First-principles data

r²SCAN with half a core hole predicts that an O atom (neighbours Ga at 1.87 Å (which has 5 O), Zn at 1.96 Å (4 O), In at 2.10 Å (5 O)) in amorphous InGaZnO4 of low density (5.24 g/cm³) (defect-free, quenched sample 4, 1 eV broadening, energy scale calibrated to ZnO's measured peak) (remark: not checked against measurements; a learned potential made the glass) has an O K-edge σ_abs at peak 1 of 3 of 1.13 Mb, an absolute height of the 2nd of 3 peaks in the oxygen K-edge absorption spectrum of 0.99 Mb and a σ_abs at the 3rd of 3 O K-edge peaks of 0.54 Mb.